Task: estimate the DFT (LDA) result for Ba4SiGeS4Se4 (Pm).
Answer: electron effective mass 0.52 m_0

Task: estimate the r2SCAN-L result for La3LuS4F4 (Imm2).
Answer: electron effective mass 0.51 m_0

Task: estimate the DFT-r2SCAN result for NaLi2Ac3Sb3H3 (R3).
Answer: electron effective mass 0.30 m_0

Q: What does TASK give for the cadmium mercury telluride Cd5HgTe6 (P3m1)?
A: The electron effective mass is 0.11 m_0.

Q: What does LAK give for the potassium calcium cobalt hydride KCaCoH6 (F-43m)?
A: The electron effective mass is 0.86 m_0.

Q: What does DFT-r2SCAN give for the lutetium aluminum niobium oxide LuAlNb2O8 (Cm)?
A: The electron effective mass is 1.25 m_0.

Task: estimate the r2SCAN+rVV10 result for Ga2SnSi3O11 (P1).
Answer: electron effective mass 0.57 m_0

Q: What does PBEsol+U give for ordered PbS0.2Te0.8 (R3m)?
A: The electron effective mass is 0.39 m_0.